Computed values

crystal; space group; system; functional; remark; result
monoclinic HfO₂; P2₁/c; lithium–magnesium complex (Liᵢ–Mg_Hf), charge 0, spin 1/2, about C1 symmetry, nucleus: Mg with 6 O at 2.01 to 2.27 Å and 1 Li at 2.35 Å, part of the defect, 2.26 Å from the atom with the most spin; r2SCAN on HSE06 geometries; this charge is never the stable one; "²⁵Mg NQCC 6.62 MHz; spin-up minus spin-down electron count in the atom's Voronoi cell -0.004 electrons"
the reaction Ni(tmeda)Cl2* + Al* → Ni(tmeda)Cl* + AlCl* on Al-terminated NiAl(100); -; tmeda: tetramethylethylenediamine; harmonic transition-state theory on optB88-vdW//rev-vdW-DF2; "the same calculation in rev-vdW-DF2 missed its lab check on barriers; the barrier may be too low, as DFT didn't follow the whole path; the barrier may be far too high, as the path may not begin at the reactant's lowest pose"; "log10 of the site-normalized forward rate constant in s⁻¹ at unit coverages, 200 °C 2.5; log10 of the site-normalized forward rate constant in s⁻¹ at unit coverages, 300 °C 4.6; log10 of the site-normalized forward rate constant in s⁻¹ at unit coverages, 400 °C 6.0; log10(k_rev/s⁻¹) at 300 °C, per site at unit coverages 4.0"